Calculated properties

Compound & Method & log10(k$_{f}$/s⁻¹) at 200 °C & log10(k$_{f}$/s⁻¹) at 300 °C & log10(k$_{f}$/s⁻¹) at 400 °C & log₁₀(k_−1/s⁻¹), reverse step, per site with θ = 1 for each reacting adsorbate, T = 300 °C \\
\hline
CH$_{3}$C(CH)(CH$_{3}$)NH$_{2}$(ads) → CH$_{3}$C(C)(CH$_{3}$)NH$_{2}$(ads) + H(ads) on the Ru(0001) surface & harmonic transition-state theory on RPBE//rev-vdW-DF2 & 10.8 & 11.2 & 11.5 & 6.1 \\